Calculated properties

* (110) β1-trinickel silicide surface, spin-unpolarized: r2SCAN meta-GGA surface energy 2.55 J/m^2
* (101) ScAsTe surface [Pnma, No. 62]: r2SCAN meta-GGA surface energy 0.52 J/m^2
* WFe2 [P63/mmc], (11-22) surface: r2SCAN meta-GGA surface energy 2.87 J/m^2
* (20-25) Mg$_{2}$RhCu$_{3}$ surface [R-3m, No. 166]: r2SCAN meta-GGA surface energy 1.52 J/m^2